Computed values

crystal; symmetry; experimental value; functional; remark; result
brownmillerite Sr2Co2O5; No. 46; -; HSEsol; -; "isotropic shear modulus 57.1 GPa; isotropic Young's modulus 148 GPa; isotropic Poisson's ratio 0.300; elastic constant C11 189 GPa; elastic constant C12 102 GPa; elastic constant C13 83.8 GPa"
perovskite RbCoF3; -; RbCoF3 (phase not stated): ordered moment = 3 μB (for Co, 4.2 K); PBE+D3; -; spin moment of Co 2.50 μB
CdI2-type CoBr2; -; -; HSE06+D3; D3 may have made this false; static dielectric constant 6.2
C14 ScFe2; No. 194; -; optB88-vdW; -; "spin moment of Sc 0.34 μB; spin moment of Fe 1.59 μB"